Simulation summary

Calculations on an In atom (with a share of the trapped electrons; neighbours O at 2.13, 2.15 and 2.18 Å; nearest metal Ga at 2.95 Å; 4.61 Å from the defect) at interstitial H (charge -1; as a hydroxyl; nearest metals Ga at 2.2 Å, Ga at 2.5 Å, Ga at 2.7 Å, Zn at 2.8 Å and In at 3.0 Å) in amorphous InGaZnO4 with HSE06 ΔSCF on r2SCAN geometries (remark: not checked against measurements; a learned potential made the glass; metals trap two of the electrons, and in HSE06 such forms are almost never as stable as charge +1; includes a lasting rearrangement of the glass; without the cell's charged background, about 0.2 eV higher per unit of positive charge) yield a core-level In 3d binding-energy shift (relative to its element's mean in the defect-free film) of -0.37 eV.